Simulation summary

crystal  symmetry  functional  remark  result  observed
AlN  F-43m  evGW0@r2SCAN  -  calculated E$_g$ 5.2 eV  band gap = 5.34 eV (zincblende)
CsBaCO3F  P-6m2  SevenNet-l3i5 (machine-learned potential)  without LO-TO splitting  top zone-centre optical mode 1374 1/cm  -